Simulation summary

At the HSE06-D3//r2SCAN+rVV10 level, ZnMe2 adsorbed on amorphous SiO2 with 4.1 OH per nm² (coverage 0.69 × 10¹⁴ cm⁻², molecular state) (remark: the same calculation in r2SCAN+rVV10 missed its lab check; one small patch, and a learned potential made the glass; the surface is metastable, as it has a lower form) shows an energy of adsorption, negative when adsorption is favorable of -0.72 eV.
According to HSE06-D3//r2SCAN+rVV10, CO on the 2×1 reconstructed Si(100) surface terminated by one F per dimer atom (coverage 0.85 × 10¹⁴ cm⁻², molecular state) (remark: not checked against measurements; at best metastable, as a reacted form is lower in r2SCAN+rVV10) has an energy of adsorption, negative when adsorption is favorable of -0.24 eV.
According to RPA+rSE@PBEsol//r2SCAN+rVV10, RuCp2 adsorbed on fluorinated monoclinic HfO2(-111), with 18.3 F per nm² (coverage 0.76 × 10¹⁴ cm⁻², molecular state) (remark: not checked against measurements; the surface is metastable, as it has a lower form) has an energy of adsorption, negative when adsorption is favorable of -0.58 eV.
At the RPBE-D3//r2SCAN+rVV10 level, WOCl4 adsorbed on amorphous Al2O3 with 7.2 OH per nm² (coverage 0.90 per nm², intact) (remark: not checked against measurements; one small patch, and a learned potential made the glass; the surface is metastable, as it has a lower form; a bond of the surface opens) shows an energy of adsorption, negative when adsorption is favorable of -1.46 eV.
According to r2SCAN+rVV10, Si(nPr)Cl3 adsorbed on Ru(0001), with a quarter layer of O in hcp hollows (2×2) (coverage 0.99 × 10¹⁴ cm⁻², molecular state) (remark: not checked against measurements; at best metastable, as a reacted form is lower in r2SCAN+rVV10) has an energy of adsorption, negative when adsorption is favorable of -1.17 eV.